Calculated properties

| Crystal | Space group | Method | Formation energy [eV per atom] | experiment |
|---|---|---|---|---|
| graphite (carbon) | #194 | r²SCAN+D3 | 0.00 | C (diamond, Fd-3m): formation enthalpy = 1.897 kJ/mol (298 K, relative to graphite) |
| LaCoGe3 | I4mm | r2SCAN meta-GGA | -0.57 | - |
| AgSnCl7 | C2/m | r²SCAN+rVV10 | -0.82 | - |
| SrYOs3Si3 | #129 | r2SCAN meta-GGA | -0.60 | - |
| cesium dicyanamide | #1 | DFT (PBEsol) | -0.24 | - |
| ordered Cs0.8Rb0.2Au | #87 | DFT (PBE) | -0.30 | - |
| Ba2PbTiO6 | #225 | r²SCANh | -2.66 | - |
| YCu2BS4 | #121 | HSE06 hybrid DFT | -0.98 | - |
| Sr2FeScO5 | #46 | r²SCAN+U | -3.01 | - |
| Th3Zn2Sn4 | #122 | r2SCAN meta-GGA | -0.51 | - |
| LaRh2Zn2 | #139 | DFT (PBE) | -0.53 | - |
| Tl3TaS4 | P63 | DFT (PBE) | -0.71 | - |
| KNaCr2F6 | #7 | DFT (PBE) | -2.43 | - |
| Na2La2Fe2Cl3 | #164 | DFT (PBE) | -1.21 | - |
| LiGeP | #160 | rev-vdW-DF2 | -0.34 | - |
| CuZn2GaSe4 | #82 | r²SCAN+rVV10 | -0.69 | - |